crystal; symmetry; system; functional; theoretical lowest direct band-gap energy E_dir [eV]
monoclinic MgHg₂Te₃ (010); Cc; 13.7 Å film; DFT-HSE06; 1.514
cubic PbPo (lead polonide); Fm-3m; (001) facet, 16.4 Å film; WC; 0.414
rhombohedral MgCd₂Hg₂Te₅; R3m; -; MS1; 0.157
rhombohedral YSiO (11-20); R-3m; 7.5 Å film; DFT-HSE06; 0.296